Computed values

Formula, Symmetry, Theory, Result
Li2CuAs, P63/mmc, PET-OMAD-S (machine-learned potential), softest optical mode frequency at q = 0 (negative if unstable) -76.90 cm⁻¹
Ru3OsAl4, Im-3m, PBEsol, polycrystalline longitudinal elastic wave velocity vl 6.411 km/s; vt (polycrystal) 3.547 km/s; θD^el 497.2 K
AlInSb2, P-4m2, LDA, cell volume per atom 30.8 Å^3/atom
NbTa2C3, P-3m1, LDA, DOS within ~0.2 eV of EF 0.320 states/eV per atom